formula, system, method, remark, result
SiO2 on relaxed Si0.25Ge0.75(001), "Ge dangling bond (backed by two Si and one Ge) with added F (charge 0; 0.6 Å into the Si0.25Ge0.75 from the interface; nearest its centre are F at 0.9 Å, Ge at 0.9 Å and Si at 2.7 Å) in a stack", PBEsol on HSE06 geometries, atoms' shifts narrowly missed their lab check; one small model of the interface; the alloy is an ordered stand-in, initial-state contribution to the defect-induced Ge 2p binding-energy shift of an atom 4.2 Å from the defect's center 0.05 eV; initial-state contribution to the defect-induced Si 2p binding-energy shift of an atom 4.2 Å from the defect's center -0.17 eV; initial-state contribution to the defect-induced O 1s binding-energy shift of an atom 4.4 Å from the defect's center -0.12 eV; initial-state contribution to the defect-induced O 1s binding-energy shift of an atom 4.5 Å from the defect's center -0.14 eV
pseudomorphic Si0.5Ge0.5 on Si(001), "Ge vacancy (charge 0; 4.9 Å into the Si0.5Ge0.5 from the interface; nearest its centre are Ge at 2.0 Å, Si at 2.0 Å and Ge at 2.1 Å) in a stack", PBEsol on HSE06 geometries, atoms' shifts narrowly missed their lab check; one small model of the interface, initial-state contribution to the defect-induced Ge 2p binding-energy shift of an atom 3.6 Å from the defect's center 0.10 eV; initial-state contribution to the defect-induced Ge 2p binding-energy shift of an atom 3.8 Å from the defect's center -0.04 eV; mean initial-state Si 2p core-level shift (CLS) in binding energy due to the defect for 4 atoms at 3.9 Å from its centre -0.08 eV; initial-state contribution to the defect-induced Ge 2p binding-energy shift of an atom 3.9 Å from the defect's center -0.07 eV; initial-state contribution to the defect-induced Si 2p binding-energy shift of an atom 4.0 Å from the defect's center -0.09 eV; initial-state contribution to the defect-induced Ge 2p binding-energy shift of an atom 4.0 Å from the defect's center -0.08 eV